1. BaLaMgNbO6 (space group F-43m): r2SCAN meta-GGA main component Vzz of the EFG tensor at Ba 0.00 ×10²¹ V/m², main component Vzz of the EFG tensor at La 0.00 ×10²¹ V/m², main component Vzz of the EFG tensor at Mg 0.00 ×10²¹ V/m², main component Vzz of the EFG tensor at Nb 0.00 ×10²¹ V/m², main component Vzz of the EFG tensor at O 3.27 ×10²¹ V/m², η of the EFG at O 0.02